r²SCAN+rVV10 gives an MFM capacitor at V = 0 (film: Pca21 Hf0.5Zr0.5O2 (001), both electrodes: Mo (110)) (8 cation planes thick, ordered alloy, bcc Mo strained to fit the film, abrupt single-domain model, polarization counted from cubic fluorite, with Mg in place of all the outermost cations and 1 O removed for each outermost cation at its top interface, at the top electrode) (remark: this method missed its lab check; includes any change in the interface's bonding) a switching-induced shift of the electron injection barrier (P away from minus toward the electrode) of 0.18 eV and an effective charge-screening length l_eff of 0.016 Å.
PBEsol on r²SCAN+rVV10 geometries gives a polar Pca2_1 Hf0.5Zr0.5O2(001) slab between the Ti faces of two TiN(111) electrodes shorted together (8 cation planes thick, ordered alloy, rock-salt TiN strained to fit the film, abrupt single-domain model, polarization counted from cubic fluorite, with 1/2 O added and 1/2 H added for each outermost cation at its top interface, at the top electrode) (remark: the same calculation in r2SCAN+rVV10 missed its lab check; includes any change in the interface's bonding) a switching-induced shift of the electron injection barrier (P away from minus toward the electrode) of -0.25 eV.